DFT results

B3LYP run on Li₂AsBiO₆ [R3, No. 146] finished: calculated band gap = 3.44 eV
rev-vdW-DF2 run on Ag5Cu2Al5 [P3m1] finished: density = 7.016 g/cm³, mean distance to the nearest neighbour = 2.729 Å, lattice constant a = 2.860 Å, lattice constant c = 26.77 Å, mean distance from the Al site to its first shell of neighbours = 2.810 Å
GW (G0W0@PBE) run on calcium sulfide (CaS) [Fm3̄m, No. 225], same cell size and shape as CaSe finished: calculated band gap = 4.47 eV [measured: unstrained CaS (NaCl type, Fm-3m): band gap 4.43 eV (single crystal, 2 K, indirect, X conduction band to Γ valence band)]
PBEsol run on NbWCo₄ [F4̄3m, No. 216], uniaxial strain ε = -1.5% along [001] (remark: doubtful) finished: net moment = 0.00 μB per atom
r²SCAN run on Ag₂CuSn [P2₁/m, No. 11], -2.25% biaxial strain in (010), no Poisson relaxation finished: density of states within about 0.2 eV of the Fermi level = 0.235 states/eV per atom, energy relative to the unstrained cell = 12.63 meV/atom, mean in-plane stress, positive in tension = -5.369 GPa
SevenNet-0 (machine-learned potential) run on CdCuAl₄O₈ [F4̄3m, No. 216], +1% (001) biaxial strain finished: energy relative to the unstrained cell = 0.919 meV/atom, mean in-plane stress, positive in tension = 1.415 GPa
SevenNet-l3i5 (machine-learned potential) run on FeBiCl [Pmn2₁, No. 31] finished: shear modulus (Hill average) = 13.43 GPa, Young's modulus (Hill average) = 36.41 GPa
PBE run on GaAlSb2 [Cm], -2% biaxial strain in the (001) plane finished: lattice constant a = 6.164 Å, lattice constant b = 5.473 Å, lattice constant c = 6.295 Å, density = 6.058 g/cm³, mean distance to the nearest neighbour = 2.804 Å, shortest distance from Al to its first shell of neighbours = 2.781 Å